Simulation summary

When the reaction O2* → 2 O* on Rh(111) precovered with 9.9 CO per nm² (1.01 nm² cell) is calculated with harmonic transition-state theory on RPBE//rev-vdW-DF2, the log10 of the backward rate constant in s⁻¹ (300 °C, per site at unit coverages) is -8.3.

When CH3OH* → CH3O* + H* on Mo(110) precovered with 8.9 Cl/nm² (1.12 nm² of surface per periodic cell) is calculated with harmonic transition-state theory on optB88-vdW//rev-vdW-DF2 (remark: the same calculation in rev-vdW-DF2 missed its lab check on clean surfaces' barriers; the layer rearranges into a higher form than its reference, and a lower one may exist), the log10 of the backward rate constant in s⁻¹ (300 °C, per site at unit coverages) is 1.1.

When the reaction Ni(tmeda)Cl2* + Si* → Ni(tmeda)Cl* + SiCl* on Ni/Si-terminated NiSi(010) (axes b < a < c) (tmeda: tetramethylethylenediamine) is calculated with harmonic transition-state theory on optB88-vdW//rev-vdW-DF2 (remark: the same calculation in rev-vdW-DF2 missed its lab check on barriers; only an estimate, as no saddle converged; further bonds break past the saddle), the log10 of the backward rate constant in s⁻¹ (300 °C, per site at unit coverages) is 4.7.